According to rev-vdW-DF2, the band of the bend of OH bonded to Hf and Si (mixed with the Si-O stretch of O bonded to Hf and Si; the higher in wavenumber of 2 such; one mode per cell) at the reacting site after the step (O)2HfCl2* + H2O → (O)2HfCl(OH)* + HCl (earlier: HfCl4 binds at O-H and loses Cl as HCl, then the grafted group loses Cl as HCl to another O-H) on amorphous SiO2 with 4.1 OH per nm² (1.5 nm² cell) (remark: not checked against measurements; one small patch, and a learned potential made the glass; the product may have lower forms) has an IR intensity per cell with the field normal to the surface of 2.9 km/mol. According to rev-vdW-DF2, an ordered monolayer of the sulfonic acid C4H10O3S (R-SO3H → RSO3* + H*, R = butyl, H* on a surface anion) on bare monoclinic ZrO2(001) substrate (molecular coverage 3.73 nm⁻², 1 per periodic cell) (remark: not checked against measurements; the surface may rebuild to a lower form) has a ΔE_rxn per molecule (vs uncoated surface + gas, negative if favourable) of -2.94 eV and a SAM formation energy per area vs the unfunctionalized surface and gas-phase precursor (favorable when negative) of -11.0 eV/nm². At the r2SCAN+rVV10 level, Pd5/Al(111) (most stable isomer lying flat on the surface) shows a d_min(Pd-Pd) in the cluster of 2.84 Å, a min. distance to a surface aluminum atom of 2.39 Å, a total Hirshfeld spin moment of the cluster of 0.0 μB and an E_adh (vs. isolated cluster at its as-adsorbed geometry, positive if bound) of 16.69 eV. At the HSE06 hybrid DFT level, Ti on Hf's site next to Y on Zr's site in HfZrO4 in Pc (polar orthorhombic phase, Hf and Zr in alternate (001) planes, charge 0, spin 1/2, about C1 symmetry, nucleus: O with 1 Ti at 1.93 Å, 1 Zr at 2.29 Å and 1 Hf at 2.46 Å, 2.23 Å from the atom with the most spin) (remark: a lower, rearranged state exists) shows a site-projected net spin of p character (PAW sphere) of 0.419 electrons.